Simulation summary

At the optB88-vdW//r2SCAN+rVV10 level, the reaction Ru(tmm)(CO)3 → Ru(tmm)(CO)2* + CO* (Ru(tmm)(CO)3 = tricarbonyl(trimethylenemethane)ruthenium) at a full inhibitor layer of dichlorodimethylsilane (bound by SiMe2Cl2 → SiC2H6Cl* + Cl*; 1.7 per nm²), less one molecule per cell, on clean (100) surface of TiN (supercell area of 1.78 nm²) (remark: not checked against measurements; from a constrained structure, not a true saddle; its electronic state is in doubt) shows an activation barrier from the adsorbed state of 0.99 eV. According to ωB97M-V//r2SCAN+rVV10, the reaction O-H* + GaCl3 → O-GaCl2* + HCl at a full inhibitor layer of (dimethylamino)trimethylsilane (bound by SiMe3(NMe2) + H* → SiC3H9* + C2H7N; 2.5 per nm²), less one molecule per cell, on amorphous HfO$_2$ with 6.7 OH/nm² (supercell area of 1.19 nm²) (remark: not checked against measurements; from a constrained structure, not a true saddle; one patch of a glass that a learned potential made; the true top may be higher) has an apparent activation energy relative to the separated reactants of -1.43 eV and a TS energy on the inhibited surface relative to that on the uninhibited surface, each at its best site of -0.27 eV. At the transition-state theory on HSE06-D3(BJ)//r2SCAN+rVV10 level, the reaction O-[C6H11]* + HfCl4 → O-HfCl3* + [C6H11]Cl at a full inhibitor layer of 3-hexyne (bound by hexyne + H* → C6H11*; 2.8 per nm²) on wurtzite CoO(0001) with 5.7 bridging OH per nm² (a model of native cobalt oxide) (A = 1.40 nm², P = 10 Pa) (remark: not checked against measurements; from a constrained structure, not a true saddle; the final products' energy is unknown; with estimated vibrations) shows a log10 of net reaction events per site per second at 150 °C, disregarding competing reactions of -33.0, a log10 of net reaction events per site per second at 250 °C, disregarding competing reactions of -26.9 and a log10 of net reaction events per site per second at 350 °C, disregarding competing reactions of -22.7. According to transition-state theory on rev-vdW-DF2//r2SCAN+rVV10, the reaction Ru(tmm)(CO)3 → C7H5O3Ru* + H* (by C-H scission; Ru(tmm)(CO)3 = tricarbonyl(trimethylenemethane)ruthenium) at a full inhibitor layer of butyltrihydroxysilane (bound by Si(nBu)(OH)3 → SiC4H11O3* + ½ H2; 5.1 per nm²) on bare (0001) face of ruthenium (A = 1.57 nm², P = 10 Pa) (remark: not checked against measurements; from a constrained structure, not a true saddle; the final products' energy is unknown; the inhibitors move aside, over an unknown barrier; with estimated vibrations) has a log10 of net reaction events per site per second at 150 °C, disregarding competing reactions of -46.9, a log10 of net reaction events per site per second at 250 °C, disregarding competing reactions of -38.2 and a log10 of net reaction events per site per second at 350 °C, disregarding competing reactions of -32.2. At the transition-state theory on rev-vdW-DF2//r2SCAN+rVV10 level, the reaction Hf(NMe2)4 → C8H23HfN4* + H* (by C-H scission; Hf(NMe2)4 = tetrakis(dimethylamido)hafnium) at a full inhibitor layer of aniline (bound by aniline → C6H6N* + ½ H2; 3.9 per nm²) on bare (100) face of copper (A = 1.01 nm², P = 10 Pa) (remark: not checked against measurements; assumes that the H is carried off; with estimated vibrations) shows a log10 of net reaction events per site per second at 150 °C, disregarding competing reactions of -20.7, a log10 of net reaction events per site per second at 250 °C, disregarding competing reactions of -17.8 and a log10 of net reaction events per site per second at 350 °C, disregarding competing reactions of -15.8. At the transition-state theory on optB88-vdW//r2SCAN+rVV10 level, the reaction MoCl5 → MoCl4* + Cl* at a full inhibitor layer of butanethiol (bound by BuSH → C4H9S* + ½ H2; 6.1 per nm²) on bare (0001) face of cobalt (A = 1.47 nm², P = 10 Pa) (remark: not checked against measurements; a surface atom is drawn up, over an unknown barrier; from a constrained structure, not a true saddle; the adsorbed precursor is ionized, so this holds only at about one per cell; with estimated vibrations) shows a log10(k/s⁻¹) from the adsorbed state at 400 °C of -11.7. According to ωB97M-V//r2SCAN+rVV10, the reaction O-H* + Y(MeCp)3 → O-Y(MeCp)2* + MeCpH (Y(MeCp)3 = tris(methylcyclopentadienyl)yttrium) on amorphous SiO$_2$ with 4.1 OH/nm² (supercell area of 1.45 nm²) (remark: r2SCAN+rVV10 missed its lab check on barriers; one patch of a glass that a learned potential made; the slab has a lower form) has an activation barrier from the adsorbed state of 0.81 eV and an apparent activation energy relative to the separated reactants of -0.73 eV. According to optB88-vdW//r2SCAN+rVV10, the reaction MoO2Br2 → MoO2Br* + Br* at a full inhibitor layer of (dimethylamino)trimethylsilane (bound by SiMe3(NMe2) → SiC5H14N* + ½ H2; 2.0 per nm²), less one molecule per cell, on bare W(110) (1.48 nm² cell) (remark: not checked against measurements) has an apparent activation energy relative to the separated reactants of -4.77 eV, a TS energy on the inhibited surface relative to that on the uninhibited surface, each at its best site of 0.20 eV and an energy of the adsorbed products relative to the separated reactants of -5.08 eV.